DFT results

At the hybrid DFT (HSE06) level, an O vacancy holding one H in amorphous In-Ga-Zn oxide (In:Ga:Zn = 3:2:1) (mean over 4 sites with 2 In + 1 Ga + 1 Zn around the site) (remark: a learned potential made the glass; not checked against measurements; leaves out levels buried in the valence band; some of its traps are shallow in r2SCAN, and may ionise in a larger cell) shows a filled Kohn-Sham defect level relative to the conduction band minimum (charge -1) of -0.70 eV.

At the hybrid DFT (HSE06) level, H interstitial in 4:2:3 (In:Ga:Zn) amorphous In-Ga-Zn oxide (mean across sites) (remark: a learned potential made the glass; not checked against measurements; leaves out levels buried in the valence band, so may be too shallow; some of its traps are shallow in r2SCAN, and may ionise in a larger cell) shows a filled Kohn-Sham defect level relative to the conduction band minimum (charge -1, as a hydroxyl beside two trapped electrons) of -0.70 eV.

At the hybrid DFT (HSE06) level, amorphous InGaZnO4 with an O vacancy (O site with 3 In + 1 Zn neighbours, averaged over 5 sites) (remark: a learned potential made the glass; probably too shallow; leaves out levels buried in the valence band; some of its traps are shallow in r2SCAN, and may ionise in a larger cell) shows a filled Kohn-Sham defect level relative to the conduction band minimum (charge 0) of -1.51 eV.

At the hybrid DFT (HSE06) level, interstitial H in non-crystalline Ga-Zn oxide of metal ratio Ga:Zn = 2:1 (mean across sites) (remark: a learned potential made the glass; not checked against measurements; leaves out levels buried in the valence band, so may be too shallow; some of its traps are shallow in r2SCAN, and may ionise in a larger cell) shows a filled Kohn-Sham defect level relative to the conduction band minimum (charge -1, as a hydroxyl beside two trapped electrons) of -1.70 eV.

According to hybrid DFT (HSE06), V_O in a-In-Ga-Zn-O (In:Ga:Zn = 1:2:1) (O site with 2 Ga + 1 Zn neighbours, averaged over 3 sites) (remark: a learned potential made the glass; probably too shallow; leaves out levels buried in the valence band) has a filled Kohn-Sham defect level relative to the conduction band minimum (charge 0) of -2.03 eV.

According to DD-PBE0, one H substituting for O in amorphous In-Ga-Zn oxide (In:Ga:Zn = 2:1:1) (mean across sites) (remark: a learned potential made the glass; not checked against measurements; leaves out levels buried in the valence band, so may be too shallow; some of its traps are shallow in r2SCAN, and may ionise in a larger cell) has a filled Kohn-Sham defect level relative to the conduction band minimum (charge -1) of -1.49 eV.

At the HSE06 (relaxed in HSE06) level, oxygen vacancy in amorphous indium–gallium oxide (In:Ga atomic ratio 3:1) (mean across sites) (remark: a learned potential made the glass; probably too shallow; leaves out levels buried in the valence band, so may be too shallow; some of its traps are shallow in r2SCAN, and may ionise in a larger cell) shows a filled Kohn-Sham defect level relative to the conduction band minimum (charge 0) of -1.11 eV.

According to HISS, interstitial H in non-crystalline Ga-Zn oxide of metal ratio Ga:Zn = 1:5 (mean across sites) (remark: a learned potential made the glass; not checked against measurements; leaves out levels buried in the valence band, so may be too shallow; some of its traps are shallow in r2SCAN, and may ionise in a larger cell) has a filled Kohn-Sham defect level relative to the conduction band minimum (charge -1, as a hydroxyl beside two trapped electrons) of -1.53 eV.

At the hybrid DFT (HSE06) level, an O vacancy holding one H in amorphous In-Ga-Zn oxide (In:Ga:Zn = 1:3:2) (mean over sites) (remark: a learned potential made the glass; not checked against measurements; leaves out levels buried in the valence band, so may be too shallow; some of its traps are shallow in r2SCAN, and may ionise in a larger cell) shows a filled Kohn-Sham defect level relative to the conduction band minimum (charge -1) of -1.22 eV.

According to DFT (r2SCAN), a-Ga2O3:H_i (mean across sites) (remark: a learned potential made the glass; not checked against measurements; leaves out levels buried in the valence band, so may be too shallow; some of its traps are shallow in r2SCAN, and may ionise in a larger cell) has a filled Kohn-Sham defect level relative to the conduction band minimum (charge -1, as a hydroxyl beside two trapped electrons) of -1.26 eV.

At the DFT (r2SCAN) level, an H at an O vacancy site in amorphous In Zn oxide with In and Zn in the atomic ratio 1:2 (mean across sites) (remark: a learned potential made the glass; not checked against measurements; leaves out levels buried in the valence band, so may be too shallow; some of its traps are shallow in r2SCAN, and may ionise in a larger cell) shows a filled Kohn-Sham defect level relative to the conduction band minimum (charge -1) of 0.16 eV.

According to hybrid DFT (HSE06), V_O in a-In-Ga-Zn-O (In:Ga:Zn = 5:1:3) (O site with 3 In + 1 Zn neighbours, averaged over 5 sites) (remark: a learned potential made the glass; probably too shallow; leaves out levels buried in the valence band; some of its traps are shallow in r2SCAN, and may ionise in a larger cell) has a filled Kohn-Sham defect level relative to the conduction band minimum (charge 0) of -0.75 eV.

At the hybrid DFT (HSE06) level, one H substituting for O in amorphous In-Ga-Zn oxide (In:Ga:Zn = 10:1:1) (mean across sites) (remark: a learned potential made the glass; not checked against measurements; leaves out levels buried in the valence band, so may be too shallow; some of its traps are shallow in r2SCAN, and may ionise in a larger cell) shows a filled Kohn-Sham defect level relative to the conduction band minimum (charge -1) of -0.50 eV.

According to hybrid DFT (HSE06), interstitial H in non-crystalline In-Ga oxide of metal ratio In:Ga = 1:1 (mean across sites) (remark: a learned potential made the glass; not checked against measurements; leaves out levels buried in the valence band, so may be too shallow; some of its traps are shallow in r2SCAN, and may ionise in a larger cell) has a filled Kohn-Sham defect level relative to the conduction band minimum (charge -1, as a hydroxyl beside two trapped electrons) of -1.06 eV.

At the HISS level, oxygen vacancy in amorphous gallium–zinc oxide (Ga:Zn atomic ratio 5:1) (mean across sites) (remark: a learned potential made the glass; leaves out levels buried in the valence band, so may be too shallow) shows a filled Kohn-Sham defect level relative to the conduction band minimum (charge 0) of -3.09 eV.

At the DD-PBE0 level, oxygen vacancy in amorphous gallium–zinc oxide (Ga:Zn atomic ratio 1:2) (mean across sites) (remark: a learned potential made the glass; may be too deep; leaves out levels buried in the valence band, so may be too shallow) shows a filled Kohn-Sham defect level relative to the conduction band minimum (charge 0) of -2.93 eV.

At the hybrid DFT (HSE06) level, oxygen vacancy in amorphous indium–zinc oxide (In:Zn atomic ratio 2:1) (mean across 3 O positions with 4-fold coordination by In) (remark: a learned potential made the glass; probably too shallow; leaves out levels buried in the valence band; some of its traps are shallow in r2SCAN, and may ionise in a larger cell) shows a filled Kohn-Sham defect level relative to the conduction band minimum (charge 0) of -0.87 eV.

At the hybrid DFT (HSE06) level, V_O in a-In-Ga-Zn-O (In:Ga:Zn = 1:4:1) (mean across 8 O positions with 3-fold coordination by Ga) (remark: a learned potential made the glass; probably too shallow; leaves out levels buried in the valence band; some of its traps are shallow in r2SCAN, and may ionise in a larger cell) shows a filled Kohn-Sham defect level relative to the conduction band minimum (charge 0) of -2.05 eV.

At the hybrid DFT (HSE06) level, H interstitial in 2:1:3 (In:Ga:Zn) amorphous In-Ga-Zn oxide (mean across sites) (remark: a learned potential made the glass; not checked against measurements; leaves out levels buried in the valence band, so may be too shallow; some of its traps are shallow in r2SCAN, and may ionise in a larger cell) shows a filled Kohn-Sham defect level relative to the conduction band minimum (charge -1, as a hydroxyl beside two trapped electrons) of -0.70 eV.

According to DD-PBE0, interstitial H in non-crystalline In-Zn oxide of metal ratio In:Zn = 1:5 (mean across sites) (remark: a learned potential made the glass; not checked against measurements; leaves out levels buried in the valence band, so may be too shallow; some of its traps are shallow in r2SCAN, and may ionise in a larger cell) has a filled Kohn-Sham defect level relative to the conduction band minimum (charge -1, as a hydroxyl beside two trapped electrons) of -1.22 eV.

At the hybrid DFT (HSE06) level, V_O in a-In-Ga-Zn-O (In:Ga:Zn = 2:1:2) (mean value for 4 oxygen sites, each adjacent to 1 indium, 1 gallium and 1 zinc atoms) (remark: a learned potential made the glass; probably too shallow; leaves out levels buried in the valence band; some of its traps are shallow in r2SCAN, and may ionise in a larger cell) shows a filled Kohn-Sham defect level relative to the conduction band minimum (charge 0) of -1.28 eV.

At the hybrid DFT (HSE06) level, oxygen vacancy in amorphous gallium–zinc oxide (Ga:Zn atomic ratio 1:1) (mean across sites) (remark: a learned potential made the glass; probably too shallow; leaves out levels buried in the valence band, so may be too shallow) shows a filled Kohn-Sham defect level relative to the conduction band minimum (charge 0) of -2.17 eV.

At the hybrid DFT (HSE06) level, an H at an O vacancy site in amorphous In Zn oxide with In and Zn in the atomic ratio 1:1 (mean across sites) (remark: a learned potential made the glass; not checked against measurements; leaves out levels buried in the valence band, so may be too shallow; some of its traps are shallow in r2SCAN, and may ionise in a larger cell) shows a filled Kohn-Sham defect level relative to the conduction band minimum (charge -1) of -0.40 eV.

According to HISS, an O vacancy holding one H in amorphous In-Ga-Zn oxide (In:Ga:Zn = 1:3:6) (mean over sites) (remark: a learned potential made the glass; not checked against measurements; leaves out levels buried in the valence band, so may be too shallow; some of its traps are shallow in r2SCAN, and may ionise in a larger cell) has a filled Kohn-Sham defect level relative to the conduction band minimum (charge -1) of -1.66 eV.

At the DD-PBE0 level, interstitial H in non-crystalline In-Ga oxide of metal ratio In:Ga = 1:2 (mean across sites) (remark: a learned potential made the glass; not checked against measurements; leaves out levels buried in the valence band, so may be too shallow; some of its traps are shallow in r2SCAN, and may ionise in a larger cell) shows a filled Kohn-Sham defect level relative to the conduction band minimum (charge -1, as a hydroxyl beside two trapped electrons) of -2.20 eV.

At the hybrid DFT (HSE06) level, oxygen vacancy in amorphous indium–gallium oxide (In:Ga atomic ratio 2:1) (O site with 2 In + 2 Ga neighbours, averaged over 3 sites) (remark: a learned potential made the glass; probably too shallow; leaves out levels buried in the valence band; some of its traps are shallow in r2SCAN, and may ionise in a larger cell) shows a filled Kohn-Sham defect level relative to the conduction band minimum (charge 0) of -1.42 eV.